When strontium orthogermanate (Sr₂GeO₄) in I4/mmm (+2% (001) biaxial strain) is calculated with PBEsol, the total (electronic + ionic) dielectric constant is 22.7.